An O atom (bonded to 2 In and 2 Zn; to 1 In and 2 Zn without the defect; 4.00 Å from the defect) at an O vacancy (charge 0; the missing O was bonded to 2 Ga and 1 Zn; nearest metals Ga at 1.4 Å, Zn at 1.4 Å, Ga at 2.1 Å, Zn at 3.5 Å and Zn at 3.6 Å) in a-InGaZnO4 (cooling rate 3 K/ps) was studied in DFT-r2SCAN (remark: not checked against measurements; a learned potential made the glass; with the core hole its sign may differ), where its initial-state ΔBE(O 1s) vs. the O mean in the defect-free film equals -0.23 eV and its initial-state O 1s core-level binding energy shift relative to the same atom in the defect-free structure equals 0.13 eV.
tetragonal P42/nmc Hf0.5Zr0.5O2 with Zn substituting 3.12% of the cation sites and charge-compensating vacancies on 1.56% of the O sites (εxx = εyy = -2% referred to the polar phase's (001) plane, this phase's own lowest-energy orientation, one SQS realization, Zr16Hf15ZnO63) was studied in r²SCAN+rVV10, where its ECN of Zn equals 3.6, its mean bond length at Zn sites equals 1.967 Å, its ECN of Hf equals 6.5, its mean bond length at Hf sites equals 2.125 Å, its ECN of Zr equals 6.6 and its mean bond length at Zr sites equals 2.144 Å.
Within transition-state theory on PBE0-D3(BJ) with Lindemann falloff, the gas-phase reaction CH3C(CH3)C(CH3)CH3 → dmbd + H2 (dmbd: 2,3-dimethylbutadiene) (remark: the same calculation in ωB97M-V missed its lab check on main-group rates) is found to have a log10(k_uni/s⁻¹) at 300 °C, 100 Pa N2 buffer gas of -10.2.
the metathesis reaction ZrCl4 + Al(C2H5)3 → Zr(C2H5)Cl3 + Al(C2H5)2Cl in the gas phase was studied in ωB97X-D3(BJ), where its S(products) − S(reactants) at 298 K and 1 bar equals 27.9 J/(mol K) and its change in zero-point energy on reaction equals -0.7 kJ mol⁻¹.
amorphous indium zinc oxide (1:1 In:Zn) with one O replaced by F (site: O, original neighbors: Zn 1.93 Å, Zn 1.95 Å, In 2.05 Å, Zn 2.18 Å) was studied in HSE06 (relaxed in HSE06) (remark: a learned potential made the glass; not checked against measurements; one site in one model), where its reaction energy for filling the oxygen vacancy with ½F2 (charge state 0 → +1, Fermi level at the CBM, negative if favorable) equals -4.09 eV and its reaction energy for filling the oxygen vacancy with ½F2 (charge state +2 → +1, Fermi level at the CBM, negative if favorable) equals -3.74 eV.
HfCl4 adsorbed on a full inhibitor layer of hexafluoroacetylacetone (enol) (bound by Hhfac → C5HO2F6* + ½ H2; 2.0 per nm²), less one molecule per cell, on clean tungsten (110) surface (1.48 nm² supercell) was studied in transition-state theory on rev-vdW-DF2//r²SCAN+rVV10 (remark: not checked against measurements; with estimated vibrations), where its Arrhenius parameter Ea of molecular desorption at 250 °C equals 1.98 eV, its 150 °C rate constant for desorption as the intact molecule, as log10(k/s⁻¹) equals -5.2, its 250 °C rate constant for desorption as the intact molecule, as log10(k/s⁻¹) equals -0.7 and its 350 °C rate constant for desorption as the intact molecule, as log10(k/s⁻¹) equals 2.3.
Within RPBE, an ordered alloy with Cd substituting for 1 of 8 Ga atoms in GaAs (F-43m) (modeled as electrically neutral Ga7CdAs8 in a F-43m cell) is found to have a mean a-axis lattice parameter in terms of the host cell of 5.858 Å.
Within transition-state theory on rev-vdW-DF2//r²SCAN+rVV10, the reaction Si(nPr)Cl3 → SiC3H7Cl2* + Cl* (Si(nPr)Cl3 = trichloro(propyl)silane) on OH-terminated amorphous Al2O3 (7.2 OH nm⁻²) (lateral cell area 1.11 nm², under 10 Pa of gas) (remark: this method missed its lab check on sticking probabilities; includes a surface proton's move; one patch of a glass that a learned potential made; the slab has a lower form; with estimated vibrations) is found to have a lg(k/s⁻¹) for the reaction starting from the adsorbed state, 250 °C of 9.3.
Within HSE06 on r²SCAN+rVV10 geometries, gadolinium-doped ZrO2 in the polar Pca2_1 phase, Gd on 6.25% of cation sites with compensating V_O on 1.56% of O sites ((111) film, +1% epitaxial strain, one Zr30Gd2O63 SQS supercell) (remark: not checked against measurements; 4f levels left out) is found to have a calculated electronic band gap (counting any defect levels) of 5.0 eV.
Within transition-state theory on rev-vdW-DF2//r²SCAN+rVV10, the reaction [C4H4N]* + MoO2Cl2 → Cl* + [C4H4N]MoO2Cl* at a full inhibitor layer of pyrrole (bound by pyrrole → C4H4N* + ½ H2; 4.6 per nm²) on clean molybdenum (110) surface (lateral cell area 1.54 nm², under 10 Pa of gas) (remark: not checked against measurements; from a constrained structure, not a true saddle; the adsorbed precursor is ionized, so this holds only at about one per cell; with estimated vibrations) is found to have a lg(k/s⁻¹) for the reaction starting from the adsorbed state, 400 °C of 5.1.
the Be–Sb pair (neutral atoms, isolated) (lowest potential curve found, separated-atom asymptote set to zero) was studied in scalar-relativistic r²SCAN (remark: not checked against measurements), where its interaction energy at a separation of 1.5 Å equals 6.018 eV, its interaction energy at a separation of 1.6 Å equals 3.447 eV, its interaction energy at a separation of 1.8 Å equals 0.465 eV, its interaction energy at a separation of 2 Å equals -0.728 eV and its interaction energy at a separation of 2.2 Å equals -1.162 eV.
The initial uptake of tetrakis(tert-butoxo)hafnium after the inhibitor pyridine (100 Pa; a layer with a one-molecule gap in each cell wherever it stays) on bare Cu(111) surface relative to amorphous HfO2 with 6.7 OH nm⁻² (p_precursor = 10 Pa) was studied in transition-state theory on optB88-vdW//r²SCAN+rVV10 (no better than guessing on published processes) (remark: r2SCAN+rVV10 missed its lab check on sticking probabilities; first steps on ideal surfaces, not a film's selectivity; one patch of a glass that a learned potential made; the limits are for a further step that takes 1 s or no time; this approach missed its lab check on selectivity; uptake on Cu(111) is rough), where its lower bound on the base-10 logarithm of the uptake rate on Cu(111) relative to HfO2 at 250 °C equals -4.0, its lower bound on the base-10 logarithm of the uptake rate on Cu(111) relative to HfO2 at 350 °C equals -6.5, its log10(uptake rate on Cu(111) / uptake rate on HfO2) at 250 °C, upper limit equals -1.0 and its log10(uptake rate on Cu(111) / uptake rate on HfO2) at 350 °C, upper limit equals -2.1.
Within ωB97X-D3(BJ), gaseous InH3(PMe3)⁻ (doublet, in loosely held pieces, anion of: trihydrido(trimethylphosphine)indium) (remark: the ion is at best metastable) is found to have a zero-point energy of 3.527 eV.
Within PBE0-D3(BJ) on r²SCAN+rVV10 geometries, the reaction Si-N + H2O → Si-OH + H-N of one molecule with one Si-N bond in a-SiCN:H with 39 at.% H (modeled as Si36N22C28H54) (one 1.79 Å bond screened for low product energy, nearest neighbours 4 N for the attacked Si and 3 Si for the leaving N, whose remaining bonds lie 112° and 127° from this one) (remark: barely checked against measurements; the glass is a bond-switching model; probably about 0.2 eV too low, to judge by coupled cluster on molecules) is found to have an ETS (vs. free gas + empty glass) of 2.24 eV and an energy barrier relative to the most stable pre-reaction complex at the bond of 1.08 eV.
the gas-phase dissociation CHClI⁻ → CClI⁻ + H was studied in ωB97M-V//ωB97X-D3(BJ) (remark: not checked against measurements), where its dissociation energy at 0 K equals 3.52 eV.
Within DD-r²SCAN, a nitrogen monovacancy (V(N)) in β-Si3N4 (3-fold Si-coordinated N site, mean distance 1.73 Å, total magnetic moment 0 μB for q = +1 and 1 μB for q = 0) (remark: such values missed their lab check) is found to have a vertical emission energy for radiative electron capture at charge state +1 of 2.41 eV, a vertical excitation energy from the defect level to the CBM, initial charge state 0 of 4.64 eV, a vertical emission energy for radiative hole capture at charge state 0 of 2.31 eV and a vertical photoionization energy for hole emission from charge state +1 of 4.54 eV.
wurtzite GaN with Zn on 16.7% of the cation sites and Hf on 16.7% of the cation sites ((0001) film at -2% biaxial strain, one quasi-random Ga32Zn8Hf8N48 cell) was studied in r²SCAN+rVV10, where its ECN of Ga equals 3.9, its mean bond length at Ga sites equals 1.936 Å, its ECN of Zn equals 3.9, its mean bond length at Zn sites equals 2.014 Å, its ECN of Hf equals 4.0 and its mean bond length at Hf sites equals 2.029 Å.
An interstitial magnesium atom (Mg(i)) in cubic In2O3 was studied in r²SCAN with HSE06 band edges + a hydrogenic model with r²SCAN's band mass (remark: a lower state may be missing; the host's gap may be too narrow), where its (+1/+2) double donor level above the valence band equals 2.50 eV, its (+1/+2) double donor level below the conduction band equals 0.10 eV, its (0/+1) donor level above the valence band equals 2.58 eV and its (0/+1) donor level below the conduction band equals 0.03 eV.
Within RPBE on r²SCAN+rVV10 geometries, one Ru atom on free-standing monolayer 1H-MoS2 with a 21.8° tilt boundary of pentagons and heptagons, with S-S bonds (remark: the same calculation in r2SCAN+rVV10 missed its lab check) is found to have a binding energy at the most stable site, relative to the free atom (positive = bound) of 5.72 eV, a transition-state energy for penetration relative to the free atom of -4.44 eV, an energy of the most strongly bound site measured from the adatom state on the pristine sheet of -3.46 eV and a relative energy of the pass-through transition state (zero: adatom on pristine sheet) of -2.18 eV.
the reaction Mo((CH3)3CNH)((CH3)3CN)(NH2)* → Mo((CH3)3CNH)((CH3)3CN)(NH)* + H* on Mo/N-terminated β-Mo2N(001) was studied in harmonic transition-state theory on optB88-vdW//rev-vdW-DF2 (remark: the same calculation in rev-vdW-DF2 missed its lab check on barriers; the program warned about an electronic state), where its log10(k1/s⁻¹), forward step, T = 200 °C equals 3.7, its log10(k1/s⁻¹), forward step, T = 300 °C equals 5.6 and its log10(k1/s⁻¹), forward step, T = 400 °C equals 6.9.
CH2CHC(O)CHCCC* + O* -> CH2CC(O)CHCCC* + OH* on Ir (211) was studied in rev-vdW-DF2 (remark: not checked against measurements), where its reaction energy relative to isolated adsorbed species, without coadsorbate interactions equals 0.36 eV.
Within DFT-PBEsol, hexagonal AlN (P6_3mc) (WZ, (11-20)[0001] shear loading, other σij = 0) is found to have a shear stress based on instantaneous area at a shear strain γ of 21% of 21.2 GPa and a shear stress based on instantaneous area at a shear strain γ of 24.5% of 23.4 GPa.
Within HSE06-D3//r²SCAN+rVV10, GeH4 on an unpassivated Ge(100) wafer surface, p(2×2) with buckled dimers (non-dissociative adsorption, θ = 0.78 nm⁻²) (remark: the same calculation in r2SCAN+rVV10 missed its lab check; at best metastable, as a reacted form is lower in r2SCAN+rVV10) is found to have an adsorption energy, defined as E(adsorbate/surface) − E(surface) − E(free adsorbate) of -0.50 eV.
Within PBE0-D3(BJ)//ωB97X-D3(BJ), the gas-phase dissociative ionization e⁻ + CH2FCH=CH2 → C2H3 + CH2F⁺ + 2 e⁻ (parent molecule: 3-fluoropropene) is found to have a 0 K thermochemical limit for the reaction of 13.38 eV.
Within DD-PBE0 on HSE06 geometries, the complex formed by fluorine replacing oxygen and nitrogen replacing oxygen (F(O)–N(O)) in ZnO (charge +1, spin 1/2, about Cs symmetry, nucleus: Zn with 1 N at 1.91 Å and 2 O at 1.92 Å, 1.91 Å from the atom with the most spin) (remark: the isotropic part lacks core polarization) is found to have a ⁶⁷Zn isotropic hyperfine interaction A_iso of -32.4 MHz and an axial hyperfine parameter b(⁶⁷Zn) (where A∥ = a + 2b) of -2.94 MHz.
the gas-phase reaction Rh(hfac)(chd) + H2 → RhH(chd) + Hhfac (chd: 1,3-cyclohexadiene, hfac: hexafluoroacetylacetonato) was studied in transition-state theory on ωB97M-V//PBE0-D3(BJ) (remark: not checked against measurements; the saddle lies below the separated products; oxidative addition wasn't searched), where its log10(k′/s⁻¹), with k′ the pseudo-first-order rate constant at 100 Pa co-reactant and 200 °C equals -10.3, its log10(k′/s⁻¹), with k′ the pseudo-first-order rate constant at 100 Pa co-reactant and 300 °C equals -6.6 and its log10(k′/s⁻¹), with k′ the pseudo-first-order rate constant at 100 Pa co-reactant and 400 °C equals -4.0.
Magnesium replacing gallium (Mg(Ga)) in β-Ga2O3 (6-fold O-coordinated Ga site, mean distance 2.00 Å, total magnetic moment 1 μB for q = 0 and 0 μB for q = -1) was studied in HISS (remark: the host also self-traps holes; this level is far from its measurements; from an extrapolated curve; such barriers missed their lab check, and real ones can be far lower), where its height of the crossing point above the initial-state minimum in the configuration coordinate diagram, hole capture at q = -1 equals 0.00 eV.
The complex formed by platinum on a lattice site and an interstitial hydrogen atom (Pt(Si)–H(i)) in Si (charge 0, Cs symmetry, local vibrational mode: the 3rd highest of 3, a bend or wag of H across its bond to Pt) was studied in PBEsol at r²SCAN's lattice, where its vibrational wavenumber in the harmonic approximation using a cell with 64 sites and a single k point equals 533 cm⁻¹.
Gold replacing indium (Au(In)) in InP (net charge -2 per defect, number density 1 x 10^20/cm^3, scattering by free charge carriers excluded) was studied in PBEsol (partly with r²SCAN force constants) + T-matrix and Boltzmann transport (remark: the same calculation in r2SCAN missed its lab check on dopants that give free carriers), where its lattice thermal conductivity κL at 300 K in the mass-only approximation for defect scattering equals 26.2 W/m-K.
Within rev-vdW-DF2//r²SCAN+rVV10, the ligand transfer F* + In(CH3)3 → CH3* + InF(CH3)2, which hands CH3 to a top Si atom (originally bonded to 3 O and 1 F) on SiO2(101) (α-cristobalite) with 4.9 F nm⁻² (1.63 nm² surface cell) (remark: not checked against measurements) is found to have a pre-reaction adsorption energy, negative for a bound state of -0.36 eV, a reaction energy at infinite separation of both reactants and products of -0.05 eV, an E(adsorbed products) − E(separated reactants) of -0.65 eV and a product desorption energy of 0.60 eV.
Within DFT-r2SCAN, vacancy-mediated tungsten diffusion in cubic Ta (Im-3m) (on the Ta sublattice, in a pair with one Ta vacancy) is found to have a Bader charge on W at the saddle point of -0.77 e, a W magnetic moment at the saddle point of 0.0 μB, a relaxation volume ΔV_rel at the transition state of -9.2 Å^3 and a minimum W-Ta distance at the transition state of 2.75 Å.
Within ωB97X-D3(BJ), gaseous CuCp(NCMe) (name: (acetonitrile)(cyclopentadienyl)copper) is found to have a zero-point energy of 3.555 eV.